Calculated properties

r²SCAN+rVV10 run on strontium copper scandium telluride SrCuScTe3 [No. 63] finished: nearest-neighbour Cu–Te distance = 2.60 angstrom, nearest-neighbour Sc–Te distance = 2.94 angstrom, nearest-neighbour Sr–Te distance = 3.33 angstrom